DFT results

W3TiKSi8N16 (Amm2, No. 38) by DFT-r2SCAN -> net spin moment 0.00 μB/atom
VAlSiO5 (Pnma, No. 62) by DFT-HSE06 -> largest atomic magnetic moment 1.52 μ_B, μ0M 0.00 T, FM stabilisation energy against the most favourable competing order -26 meV per magnetic atom
Bi2Hf (Pnnm, No. 58) by r²SCAN+rVV10 -> calculated band gap 0.00 eV
Li6CdGe3Te2S8 (C2) by DFT-HSE06 -> calculated band gap 3.07 eV
B2TeO6 (P-3, No. 147) by DFT-r2SCAN -> shear modulus 33.1 GPa, elastic modulus 77.6 GPa
Sn4TeBr6 (R3, No. 146) by r²SCAN+rVV10 -> cell volume per atom 35.0 A^3/atom
Ag5Hg2In5S12O48 (P2/m, No. 10), start: r²SCAN by GW (G₀W₀@r²SCAN) -> calculated band gap 4.06 eV
L12 Co3Ta (Pm-3m, No. 221), copper dissolved at low concentration by DFT-r2SCAN -> solution energy of Cu relative to its pure element 0.16 eV, enthalpy of solution of Cu at saturation 0.16 eV, relaxation volume of the Cu solute 0.9 Å^3, heat of solution at saturation minus that from the element 0.00 eV
Ag5Cu3Pt8 (R-3m, No. 166) by r²SCAN+rVV10 -> shear modulus 68 GPa, elastic modulus 183 GPa
SnIr2Sb (P-6m2, No. 187) by DFT-r2SCAN -> K0 177 GPa
Ga2Au3Ni6 (P-1, No. 2) by DFT-r2SCAN (remark: the magnetic order is undecided) -> largest atomic magnetic moment 0.42 μ_B, μ0M 0.16 T, magnitude of the spin polarisation of the Fermi-level density of states 47 %, FM stabilisation energy against the most favourable competing order 0.0 meV per magnetic atom
Ti4GaSe4S4 (F-43m, No. 216) by DFT-r2SCAN -> cell volume per atom 21.4 A^3/atom
Be7H4Te5 (P1, No. 1) by G₀W₀@r²SCAN (with r²SCAN's spin-orbit coupling added) -> calculated spin-orbit-corrected G0W0 minimum direct gap 4.28 eV, calculated offset of the smallest direct gap above the band gap in G0W0 with SOC 1.08 eV
Y5Tl3O12 (R-3, No. 148) by DFT-HSE06 -> calculated minimum direct band gap 2.89 eV, ρ 7.00 g/cc, E_compound − E_competing phases 26 meV/atom
CaLiB9 (C2/m, No. 12) by DFT-r2SCAN -> formation energy from the elements -0.39 eV atom⁻¹
Ni4Li2O5 (P-3m1, No. 164) by r²SCAN+U+rVV10 -> ρ 5.73 g/cc, E_compound − E_competing phases 10 meV/atom